Simulation summary

Formula & Symmetry & Functional & Density of states at the Fermi energy [per eV per atom] \\
\hline
Sr2Ga3 & Fdd2 & r²SCAN & 0.54 \\
Ti4Ni15Sb & No. 123 & r²SCAN & 0.34 \\
Ti4SiPN2 & No. 187 & r²SCAN & 0.35 \\
La4Fe2Sn5 & No. 2 & r²SCAN & 0.42 \\
SrMg4In8 & No. 139 & r²SCAN & 0.38 \\
CaY4 & No. 87 & r²SCAN & 0.88 \\
BaAgAu2Zn2 & No. 164 & r²SCAN & 0.29 \\
La6SbAs3P2 & No. 12 & r²SCAN+rVV10 & 0.039 \\